crystal & symmetry & case & theory & remark & result \\
\hline
In3AlN3P(11-20) slab & P3m1, #156 & 5.3 Å film & vdW-DF2 & - & calculated minimum vertical band gap 0.534 eV \\
CaPd2SiP(100) slab & I4mm, #107 & 6.2 Å film & r2SCAN meta-GGA & - & γ_surf 1.19 J/m² \\
titanium tungsten cobalt germanide Ti2WCo3Ge3 & Amm2, #38 & (010) facet, 5.2 Å film & r2SCAN meta-GGA & doubtful & γ_surf 2.30 J/m² \\
Sn4SO2Se3Te2 & Pm & - & r2SCAN meta-GGA & - & DOS within ~0.4 eV of E_F 0.175 states/eV per atom \\
ordered YSc0.5Ga0.5N2 & C2/m, #12 & neutral Y-site vacancy, 32-atom cell & DD-r²SCANH & doubtful: the moment doesn't fit the electron count, so bands are partly filled on this k-mesh & calculated max. energy gap near E_F 0.790 eV; calculated occupied-unoccupied gap 0.000 eV; cell spin magnetic moment 2.75 μ_B; maximum local spin moment 0.696 μ_B \\
Sc2Ru3Al intermetallic & Cmmm, #65 & (100) facet, 10.8 Å film & rev-vdW-DF2 & - & DOS within ~0.2 eV of E_F 0.957 states/eV per atom \\
strontium borophosphate (SrBPO5) & P31, #144 & Ge substitutional on P, 1 in 9 & DFT (PBEsol) & doubtful: the cell isn't fully relaxed & cell spin magnetic moment 0.994 μ_B; maximum local spin moment 0.140 μ_B \\
Sr2CaAg2Al7 intermetallic & C2/m, #12 & Zn substitutional on Al (6-fold site), 1 in 21 & r2SCAN meta-GGA & - & DOS within ~0.4 eV of E_F 0.384 states/eV per atom \\